DFT results

Task: estimate the r2SCAN result for an O atom (bonded to 2 In and 1 Ga; to 2 In, 1 Ga and 1 Zn without the defect; 3.08 Å from the defect) at interstitial H (charge +1; as a hydroxyl; nearest metals In at 2.4 Å, In at 2.6 Å, Ga at 2.9 Å, Ga at 3.0 Å and Zn at 3.2 Å) in low-density amorphous structure of InGaZnO4 at 5.24 grams per cubic centimetre (remark: not checked against measurements; a learned potential made the glass; without the cell's charged background, about 0.2 eV higher per unit of positive charge; with the core hole its sign may differ).
Answer: O 1s binding energy shift in the initial-state approximation, relative to the O mean in the pristine film 0.03 eV and defect-induced initial-state shift in the O 1s binding energy of the same atom 0.28 eV